Q: What does HSE06+SOC give for substitutional Re on the Mg site (site 1 of 2) in Mg₂O₄Si [P-3m1] (1 out of 8) (remark: doubtful)?
A: The total spin magnetic moment of the cell is 0.309 Bohr magnetons, the maximum atom-resolved spin moment is 0.327 Bohr magnetons and the maximum on-site orbital magnetic moment (absolute value) is 0.308 Bohr magnetons.

Q: What does DFT (r2SCAN) give for substitutional Mo on the vanadium site in SeV [Cmcm] (1 out of 16)?
A: The total spin magnetic moment of the cell is 1 Bohr magnetons and the maximum atom-resolved spin moment is 2.494 Bohr magnetons.

Q: What does DFT (r2SCAN) give for substitutional Mo on the Ga site in chalcopyrite CuGaSe₂ (1 out of 8)?
A: The total spin magnetic moment of the cell is 1 Bohr magnetons and the maximum atom-resolved spin moment is 0.833 Bohr magnetons.

Q: What does DFT (PBEsol) give for substitutional Zr on the Zn site (site 3 of 3) in 6H-SZn (1 out of 18) (remark: doubtful: the moment doesn't fit the electron count, so bands are partly filled on this k-mesh)?
A: The total spin magnetic moment of the cell is 1.875 Bohr magnetons and the maximum atom-resolved spin moment is 0.986 Bohr magnetons.

Q: What does WC give for substitutional Sn on the Ta site in LiO₃Ta [Cmcm] (1 out of 6)?
A: The total spin magnetic moment of the cell is 1 Bohr magnetons and the maximum atom-resolved spin moment is 0.366 Bohr magnetons.

Q: What does DFT-LDA give for substitutional Co on the Al site in cubic AlN [F-43m] (1 out of 27)?
A: The total spin magnetic moment of the cell is 4 Bohr magnetons and the maximum atom-resolved spin moment is 2.650 Bohr magnetons.

Q: What does WC give for a neutral vanadium vacancy in AgF₆V [R-3] (supercell of 32 atoms) (remark: doubtful)?
A: The total spin magnetic moment of the cell is 0.413 Bohr magnetons and the maximum atom-resolved spin moment is 0.059 Bohr magnetons.

Task: estimate the DFT (r2SCAN) result for substitutional Zn on the Ni site in AgCo₂Ni [P4/mmm] (1 out of 8) (remark: doubtful).
Answer: total spin magnetic moment of the cell 35.51 Bohr magnetons

Q: What does r²SCAN+rVV10 give for a neutral O vacancy (site 2 of 2) in Sc2CoSnO6 [R3] (40-atom cell)?
A: The total spin magnetic moment of the cell is 12 Bohr magnetons and the maximum atom-resolved spin moment is 2.625 Bohr magnetons.

Q: What does hybrid DFT (HSE06) give for a neutral As vacancy (next to 3 Ga and 1 In) in As₂Ga₃InN₂ [P3m1] (supercell of 32 atoms) (remark: doubtful)?
A: The total spin magnetic moment of the cell is 0.500 Bohr magnetons and the maximum atom-resolved spin moment is 0.055 Bohr magnetons.

Task: estimate the r²SCAN+D3(BJ)-ATM result for substitutional C on the N site (next to 1 Al and 3 Ga) in ordered Ga₀.₇₅Al₀.₂₅N [Pmm2] (1 out of 16).
Answer: total spin magnetic moment of the cell 1 Bohr magnetons and maximum atom-resolved spin moment 0.410 Bohr magnetons

Task: estimate the DFT (r2SCAN) result for substitutional Ti on the I site (site 2 of 4) in AuI₄NaO₁₂ [P1] (1 out of 8).
Answer: total spin magnetic moment of the cell 1 Bohr magnetons and maximum atom-resolved spin moment 0.270 Bohr magnetons

Task: estimate the DFT (PBEsol) result for a neutral Ir-on-Te antisite in IrAsTe [Pmn21] (24-atom cell) (remark: doubtful: the moment doesn't fit the electron count, so bands are partly filled on this k-mesh).
Answer: total spin magnetic moment of the cell 0.754 Bohr magnetons and maximum atom-resolved spin moment 0.254 Bohr magnetons

Task: estimate the optB88-vdW result for Bi substituting for Ba (8-fold site) in Ba2TiO4 [P21/c] (1 in 8).
Answer: total spin magnetic moment of the cell 1 Bohr magnetons and maximum atom-resolved spin moment 0.586 Bohr magnetons

Task: estimate the hybrid DFT (HSE06) result for Ge substituting for B (site 2 of 2) in Ca4LuB3O10 [Cm] (1 in 6).
Answer: total spin magnetic moment of the cell 1 Bohr magnetons and maximum atom-resolved spin moment 0.122 Bohr magnetons

Q: What does DFT-LDA give for substitutional Ir on the Si site in chalcopyrite As₂CdSi (1 out of 8) (remark: doubtful)?
A: The total spin magnetic moment of the cell is 0.000 Bohr magnetons and the maximum atom-resolved spin moment is 0.000 Bohr magnetons.

Task: estimate the HLE16 result for substitutional Na on the Ca site in Ca₂FeO₆Pb [P2₁/c] (1 out of 8) (remark: not the ground state).
Answer: total spin magnetic moment of the cell 15 Bohr magnetons and maximum atom-resolved spin moment 3.478 Bohr magnetons

Q: What does SCAN+rVV10 give for Mg substituting for Li (site 3 of 3) in Li3TaO4 [P2/c] (1 in 12)?
A: The total spin magnetic moment of the cell is 1 Bohr magnetons and the maximum atom-resolved spin moment is 0.214 Bohr magnetons.

Task: estimate the SOGGA11-X result for substitutional K on the Ba site in Ba₂IrNbO₆ [Fm-3m] (1 out of 8) (remark: doubtful).
Answer: total spin magnetic moment of the cell 1 Bohr magnetons

Q: What does optB86b-vdW give for substitutional Ir on the Mg site in Cu₂MgS₄Si [Pmn2₁] (1 out of 4)?
A: The total spin magnetic moment of the cell is 0.998 Bohr magnetons and the maximum atom-resolved spin moment is 0.525 Bohr magnetons.

Q: What does DFT (r2SCAN) give for substitutional Ge on the Al site (site 1 of 3) in Al₅GaN₅P [R3] (1 out of 10)?
A: The total spin magnetic moment of the cell is 0.983 Bohr magnetons and the maximum atom-resolved spin moment is 0.214 Bohr magnetons.

Q: What does DFT (r2SCAN) give for substitutional As on the Se site in FeRbSe₂ [C2/c] (1 out of 16)?
A: The total spin magnetic moment of the cell is 1 Bohr magnetons and the maximum atom-resolved spin moment is 3.428 Bohr magnetons.

Task: estimate the DFT (PBEsol) result for a neutral As vacancy (8-fold site) in BaSrZnAs2 [Cmc21] (30-atom cell) (remark: doubtful: the moment doesn't fit the electron count, so bands are partly filled on this k-mesh).
Answer: total spin magnetic moment of the cell 0.712 Bohr magnetons and maximum atom-resolved spin moment 0.055 Bohr magnetons

Task: estimate the DFT (r2SCAN) result for a neutral Li vacancy (12-fold site) in Li10N3Br [P-6m2] (28-atom cell).
Answer: total spin magnetic moment of the cell 1 Bohr magnetons and maximum atom-resolved spin moment 0.401 Bohr magnetons

Q: What does LAK give for a neutral O interstitial in NiCO3 [R-3c] (40-atom cell) (remark: not the ground state)?
A: The total spin magnetic moment of the cell is 16 Bohr magnetons and the maximum atom-resolved spin moment is 1.734 Bohr magnetons.

Task: estimate the DFT (r2SCAN) result for a neutral As vacancy (site 4 of 5) in Al₃As₅In₅P₃ [Pm] (supercell of 32 atoms).
Answer: total spin magnetic moment of the cell 0.926 Bohr magnetons and maximum atom-resolved spin moment 0.094 Bohr magnetons

Q: What does TASK give for a neutral F interstitial in BrF₄K [I4/mcm] (supercell of 24 atoms)?
A: The total spin magnetic moment of the cell is 1 Bohr magnetons and the maximum atom-resolved spin moment is 0.397 Bohr magnetons.

Task: estimate the HISS result for Na substituting for Zn in chalcopyrite ZnSnAs2 [I-42d] (1 in 8) (remark: doubtful).
Answer: total spin magnetic moment of the cell 1 Bohr magnetons

Q: What does r²SCAN+D4 give for substitutional P on the S site (site 2 of 3) in ordered CdS₀.₆Te₀.₄ [Cm] (1 out of 9) (remark: doubtful: the moment doesn't fit the electron count, so bands are partly filled on this k-mesh)?
A: The total spin magnetic moment of the cell is 0.552 Bohr magnetons and the maximum atom-resolved spin moment is 0.115 Bohr magnetons.

Task: estimate the r²SCAN+D4 result for a neutral Al-on-As antisite (site 5 of 5) in Al₅As₅GaP [Pmm2] (supercell of 24 atoms) (remark: doubtful: the moment doesn't fit the electron count, so bands are partly filled on this k-mesh).
Answer: total spin magnetic moment of the cell 1 Bohr magnetons and maximum atom-resolved spin moment 0.196 Bohr magnetons

Task: estimate the WC result for a neutral O vacancy (site 1 of 2) in Cl₇Mo₂O₂Tl [P-1] (supercell of 24 atoms).
Answer: total spin magnetic moment of the cell 5.996 Bohr magnetons and maximum atom-resolved spin moment 2.437 Bohr magnetons

Task: estimate the DFT (r2SCAN) result for a neutral Sr vacancy in CdO₃Sr₂ [Immm] (supercell of 30 atoms).
Answer: total spin magnetic moment of the cell 2 Bohr magnetons and maximum atom-resolved spin moment 0.274 Bohr magnetons